DFT results

LiBeAs in P63/mmc was studied in PBEsol+D3, where its directionally averaged hole effective mass (harmonic mean) equals 0.355 m₀.
Measurements on unstrained TiO2 (anatase, I41/amd) find a hole mass of 0.8 m_e. Within DFT-PBEsol, rutile TiO2 in P42/mnm (+3% biaxial strain in the (001) plane, other dimensions held) is found to have a directionally averaged hole effective mass (harmonic mean) of 7.779 m₀.
rhombohedral InB2P3 in R3, No. 146 (+2% biaxial strain in the (11-20) plane) was studied in PBE+D3, where its directionally averaged hole effective mass (harmonic mean) equals 0.369 m₀.
Within DFT-PBEsol, tetragonal ZrTiO4 in P-4m2, No. 115 (at 6 GPa) (remark: doubtful) is found to have a directionally averaged hole effective mass (harmonic mean) of 1.512 m₀.
Within BLYP, tetragonal MgAg2SiS4 in I-4, No. 82 is found to have a directionally averaged hole effective mass (harmonic mean) of 1.193 m₀, a GH of 16.57 GPa, a VRH Young's modulus of 44.84 GPa, an elastic constant C11 of 67.82 GPa and an elastic constant C12 of 43.82 GPa.
Within DFT-PBE, trigonal La2YLuO6 in P3m1, No. 156 (-3% biaxial strain in the (0001) plane, other dimensions held) (remark: doubtful) is found to have a directionally averaged hole effective mass (harmonic mean) of 1.633 m₀.
Within DFT-PBE, In4AlP5 in R3m (+2.4% biaxial strain in the (10-10) plane) is found to have a directionally averaged hole effective mass (harmonic mean) of 0.125 m₀, a strain energy Es of 10.69 meV per atom and a half-trace of the in-plane stress tensor (compression negative) of 2.780 GPa.
Within LAK, monoclinic Cd3HgZn2Te6 in Cm, No. 8 is found to have a directionally averaged hole effective mass (harmonic mean) of 0.226 m₀.
Within GLLB-SC, GeSiO4 in Cmmm (+1% uniaxial strain along [100]) is found to have a directionally averaged hole effective mass (harmonic mean) of 1.234 m₀.
Within MS2, tetragonal CaPbTi2O6 in I-42m, No. 121 (remark: doubtful) is found to have a directionally averaged hole effective mass (harmonic mean) of 0.976 m₀.
Within DFT-PBE, rhombohedral BaSnF6 in R-3, No. 148 (-0.75% biaxial strain in the (0001) plane) (remark: doubtful) is found to have a directionally averaged hole effective mass (harmonic mean) of 5.062 m₀.
Within DFT-PBE, CaCO3 in Pnma (+2% biaxial strain in the (010) plane, other dimensions held) (remark: doubtful) is found to have a directionally averaged hole effective mass (harmonic mean) of 3.013 m₀.
Within DFT-PBEsol, orthorhombic InAlPAs in Pmm2, No. 25 is found to have a directionally averaged hole effective mass (harmonic mean) of 0.177 m₀.
SrMgSeTe in R3m was studied in DFT-PBEsol, where its directionally averaged hole effective mass (harmonic mean) equals 0.400 m₀.
Within DFT-PBEsol, alpha-B2O3 in P3121 (remark: doubtful) is found to have a directionally averaged hole effective mass (harmonic mean) of 3.319 m₀.
monoclinic HgZn5Te6 in Cm, No. 8 (-3% biaxial strain in the (100) plane, other dimensions held) was studied in DFT-PBEsol, where its directionally averaged hole effective mass (harmonic mean) equals 0.174 m₀, its strain energy Es equals 21.14 meV per atom and its half-trace of the in-plane stress tensor (compression negative) equals -4.051 GPa.
A 2D sheet of SrO was studied in DFT-r2SCAN, where its directionally averaged hole effective mass (harmonic mean) equals 0.622 m₀.
tetragonal ScTiTaO6 in P4_2nm, No. 102 was studied in DFT-PBE, where its directionally averaged hole effective mass (harmonic mean) equals 2.357 m₀.
inverse spinel MgGa2O4 in Imma (+2.25% uniaxial strain along [001]) was studied in DFT-PBEsol (remark: doubtful: the differences between the cells may be largely numerical noise or rounding), where its directionally averaged hole effective mass (harmonic mean) equals 1.492 m₀.
Cd4SSeTe2 in Pm (at 2 GPa) was studied in GLLB-SC, where its directionally averaged hole effective mass (harmonic mean) equals 0.507 m₀.
A 2D sheet of PbO (on the lattice of SnO) was studied in DFT-r2SCAN (remark: doubtful: two programs disagree under PBEsol), where its directionally averaged hole effective mass (harmonic mean) equals 2.256 m₀.
tetragonal Ba2ZrSnO6 in P4/mmm, No. 123 (+1% uniaxial strain along [100]) was studied in DFT-r2SCAN (remark: doubtful), where its directionally averaged hole effective mass (harmonic mean) equals 1.395 m₀.
HfPtS4 in P3m1 was studied in r²SCAN+D3(BJ) (remark: doubtful), where its directionally averaged hole effective mass (harmonic mean) equals 1.199 m₀.
orthorhombic CdZn3Se4 in Pmm2, No. 25 was studied in DFT-PBE, where its directionally averaged hole effective mass (harmonic mean) equals 0.202 m₀.
vacancy-ordered double perovskite Cs2PbCl6 in Fm-3m, No. 225 (+2.25% uniaxial strain along [111]) was studied in RPBE (remark: doubtful), where its directionally averaged hole effective mass (harmonic mean) equals 2.258 m₀.
Within DFT (LDA), cubic SrSnO3 in Pm-3m, No. 221 (at 8 GPa) (remark: doubtful) is found to have a directionally averaged hole effective mass (harmonic mean) of 0.960 m₀.
monoclinic ZnSnF6 in Pm, No. 6 (-1% biaxial strain in the (100) plane) was studied in PBE+D3(BJ) (remark: doubtful), where its directionally averaged hole effective mass (harmonic mean) equals 7.323 m₀.
Within r²SCAN+D3(BJ), trigonal Sc2InN3 in P-3m1, No. 164 (-1% biaxial strain in the (10-10) plane) is found to have a directionally averaged hole effective mass (harmonic mean) of 0.430 m₀.
cubic CaTiO3 in Pm-3m, No. 221 (at 6 GPa) was studied in DFT-PBEsol (remark: doubtful), where its directionally averaged hole effective mass (harmonic mean) equals 1.109 m₀.
monoclinic Ge3Si3N8 in Pm, No. 6 (-2% biaxial strain in the (001) plane) was studied in DFT-PBE (remark: doubtful), where its directionally averaged hole effective mass (harmonic mean) equals 9.224 m₀.
Within vdW-DF, cubic Y4MgZnSe8 in F-43m, No. 216 (at 0.5 GPa) is found to have a directionally averaged hole effective mass (harmonic mean) of 0.449 m₀.
Within PBE+D3(BJ), Hf2SSe3 in P3m1 (+1.2% uniaxial strain along [11-20]) is found to have a directionally averaged hole effective mass (harmonic mean) of 0.250 m₀, a strain energy Es of 1.188 meV per atom and a uniaxial stress (tension positive) of 1.387 GPa.